* trigonal Hf4Sn2C3Ge3 in P3m1: LDA calculated band gap E_g 0.00 eV